Simulation summary

[optB88-vdW//rev-vdW-DF2] reaction Mo((CH3)3CN)2(N(CH3)2)2* → Mo((CH3)3CN)(N(CH3)2)2* + (CH3)3CN* on Mo(321) precovered with 3.0 N(CH3)2 per nm², simulation cell of 1.67 nm² in the surface plane (remark: the same calculation in rev-vdW-DF2 missed its lab check on clean surfaces' barriers; the saddle has no imaginary mode on a rigid slab; any barrier to entering the layer is left out): transition-state energy referenced to the vapor-phase reactant = 0.76 eV
[RPBE//rev-vdW-DF2] MoO2Br–Br bond-breaking step MoO2Br2* → MoO2Br* + Br* on Si-terminated t-MoSi2(112) with 6.5 CH3 nm⁻² preadsorbed, simulation cell of 1.24 nm² in the surface plane (remark: the layer has a lower arrangement that the search missed; the saddle has no imaginary mode on a rigid slab; the surface itself rearranges; the layer rearranges into a higher form than its reference, and a lower one may exist; may include a further rebuilding of the surface): transition-state energy referenced to the vapor-phase reactant = 1.67 eV, difference in gas-referenced transition-state energy between the covered and clean surfaces (covered − clean) = 2.99 eV
[rev-vdW-DF2] elementary step *CH3CH(CH3)OH → *CH3C(CH3)OH + *H on Rh(111) in the presence of 1.9 adsorbed MeCp per nm², simulation cell of 1.57 nm² in the surface plane (remark: this method missed its lab check on clean surfaces' barriers; any barrier to entering the layer is left out): transition-state energy referenced to the vapor-phase reactant = 0.09 eV
[RPBE//rev-vdW-DF2] reaction Ru(PhEt)(chd)* → Ru(cyclo[C(CH2CH2)CHCHCHCHCH])(chd)* + H* on Ru(10-15) precovered with 5.9 O per nm², 1.69 nm² cell, PhEt: ethylbenzene, chd: 1,3-cyclohexadiene (remark: the layer rearranges into a higher form than its reference, and a lower one may exist; the search may have missed a lower arrangement of the layer): transition-state energy referenced to the vapor-phase reactant = 1.02 eV